Computed values

## unmodified tantalum (110), ordered monolayer of the carboxylic acid C9H18O2 (R-COOH → RCOO* + ½ H2, R = octyl), 4.35 molecules per square nanometre, with 1 in the computational cell
rev-vdW-DF2 results
remark: a carboxylate has bent over, and binds through its carbon too
number of gauche torsions along the tails, Ng: 0 per cell
mean number of surface anchoring bonds: 9 per molecule
mean bonding distance between oxygen in the molecule and tantalum in the surface: 2.32 angstrom
mean bonding distance between carbon in the molecule and tantalum in the surface: 2.50 angstrom

## Ru(0001), with a full layer of H in fcc hollows, C atom (in C5H9N2, which has no bond to the surface; bonded to H and 2 N) of reacted 1,3-dimethylimidazol-2-ylidene (turned into C5H9N2 (with H from the slab, with no bond to the surface)), coverage 0.99 per nm²
r2SCAN ΔSCF on r2SCAN+rVV10 geometries results
remark: not checked against measurements; other products may be lower; a charge-transfer final state, so the main line may lie higher
core-level C 1s binding-energy shift (relative to C bonded to 2 N in gaseous IMe, after adding the adsorbate-free surface's work function): 1.94 eV
final-state (screening) part of the C 1s shift (relative to C bonded to 2 N in gaseous IMe, after adding the adsorbate-free surface's work function): -3.12 eV

## amorphous TiO2 with 4.1 OH per nm², reaction BuPO3H2 → O2P(OH)Bu* + H* (by O-H scission; BuPO3H2 = butylphosphonic acid), 1.46 nm² cell
rev-vdW-DF2//r2SCAN+rVV10 results
remark: not checked against measurements; one patch of a glass that a learned potential made
ΔE_rxn (separated reactants → adsorbed products): -2.07 eV

## SiO2/Si0.75Ge0.25(001) system with the in-plane lattice parameter fixed to that of Si, Ge atom (bonded to 2 Si at 2.41 to 2.53 Å and 1 Ge at 2.44 Å; 2.0 Å from the defect's centre; 5.8 Å into the Si0.75Ge0.25 from the interface) at a Si vacancy (charge 0; 4.8 Å into the Si0.75Ge0.25 from the interface) in a stack
r2SCAN ΔSCF on HSE06 geometries results
remark: atoms' shifts narrowly missed their lab check; one small model of the interface; the alloy is an ordered stand-in
ΔEB(Ge 2p) relative to the same atom in the defect-free system: -0.08 eV